Nb4WGe3 [I4/mcm], (101) surface, 11.4 Å film by DFT (LDA) → D(E) averaged from about 0.2 eV below to about 0.2 eV above EF 0.534 states/eV per atom
Ti4SiC2Sb [P-6m2] by vdW-DF (remark: doubtful: it includes the strain energy of another functional's geometry) → heat of formation -0.7 eV atom⁻¹
Al2 As3 In2 N1 [Amm2, no. 38], As_{N}⁰ defect, calculated in a cell of 32 atoms by DFT-r2SCAN → D(E) averaged from about 0.4 eV below to about 0.4 eV above EF 0.097 states/eV per atom
Ba3 O9 Pb1 Sn2 [P-3m1, no. 164], V_{Sn}⁰ defect, 30-atom supercell, referenced to the pure elements by DFT-PBEsol → energy of formation 11.2 eV
Ba1 Ir1 O3 (10-10) surface [P63mc, no. 186], 4.9 Å thick layer by DFT-PBEsol → calculated Eg 0.0 eV [lab value: bulk Ba1 Ir1 O3 (9R, C2/m): optical gap = 0.15 eV (single crystal, approximate, gap opening below the 180 K magnetic transition)]
WMoIrAg [Pmm2], (010) surface, 20.2 Å film by v2-sregTM → calculated Eg 0.0 eV
Cu2 Y1 Zn3 [P6/mmm, no. 191], Au_{Cu} defect, 1 out of 12 by mBEEF → D(E) averaged from about 0.4 eV below to about 0.4 eV above EF 0.434 states/eV per atom
ordered Sr0.5Ca0.5AgO2 [P-1, no. 2] by SevenNet-l3i5 (machine-learned potential) → atomic volume 15 A^3/atom
Fe1 Ni1 (001) surface [I41/amd, no. 141], 12.4 Å thick layer by DFT-PBEsol → total magnetic moment per atom 1.7 μ_B/atom
Ag1 Ni4 Pt1 Rh3 [Cm, no. 8] by PET-OMat-S (machine-learned potential) → Hill-averaged shear modulus GH 73.60 GPa, Young's modulus (Voigt–Reuss–Hill average) 194.4 GPa, max. Γ phonon freq. (computed cell) 234.1 1/cm, mixing energy relative to AgRh3Pt5 and AgRh3Ni5 in the Fmm2 structure -9.476 meV per atom, Hill-averaged Poisson ratio 0.320, polycrystalline longitudinal sound velocity 4.876 km/s
Ca2 Ge4 Ni1 Pt3 [C222, no. 21], Sn_{Ge} defect (site 2 of 3), 1 out of 12 by DFT-PBEsol → D(E) averaged from about 0.4 eV below to about 0.4 eV above EF 0.515 states/eV per atom
Ag1 O8 P3 [C2/m, no. 12] by DFT (LDA) → calculated Eg 3.1 eV
ordered AlTa0.5Nb0.5O4 [C2, no. 5], Ta_{Al}⁰ defect (site 2 of 2), calculated in a cell of 24 atoms by DFT-r2SCAN → net magnetic moment of the simulation cell (spin only) 1.998 μ_B, maximum local spin moment 0.686 μ_B
ordered W0.5Mo0.5SSe [Pmm2, no. 25], F_{S} defect (next to 1 Mo and 2 W), 1 out of 8 by rVV10 → substitution energy -0.3 eV
Co1 Fe2 O9 Sr3 [P-3m1, no. 164], K_{Sr} defect (site 2 of 2), 1 out of 9 by r2SCAN+rVV10 → substitution energy 4.5 eV
Mo3 Se8 V1 [Pmm2, no. 25], v_{Mo}⁰ defect (site 3 of 3), 24-atom supercell, referenced to the pure elements by rMS-RPBEl (remark: doubtful: it includes the strain energy of another functional's geometry) → energy of formation 5.3 eV
AuCu2Zn [Pmm2], (110) surface, 6.5 Å film by DFT-r2SCAN (remark: doubtful) → D(E) averaged from about 0.2 eV below to about 0.2 eV above EF 0.361 states/eV per atom
MgSc3In2 [P-3m1], (10-10) surface, 8.6 Å film by DFT-HSE06 → calculated Eg 0.0 eV
Au1 Ni2 Pt3 (110) surface [P4/mmm, no. 123], 5.8 Å thick layer by DFT (LDA) (remark: doubtful: it includes the strain energy of another functional's geometry) → surface energy per unit area 2.6 J m-2
Ni3 Pd1 (010) surface [C2/m, no. 12], 3.9 Å thick layer by DFT-r2SCAN → surface energy per unit area 2.1 J m-2
MgHg2SeTe2 [Cm], (010) surface, 9.0 Å film by DFT-r2SCAN → surface energy per unit area 0.2 J m-2
ordered HfSnS2.5Se1.5 [Pm, no. 6] by r2SCAN+D3(BJ) → lattice parameter a 6.400 Å, b-axis length 3.698 Å, c-axis lattice parameter 12.22 Å
Au3 Bi2 In2 [C2/m, no. 12] by DFT-r2SCAN → heat of formation -0.1 eV atom⁻¹
Ag2 Pt3 (10-11) surface [R-3m, no. 166], 4.8 Å thick layer by PET-OMat-S (machine-learned potential) → surface energy per unit area 1.4 J m-2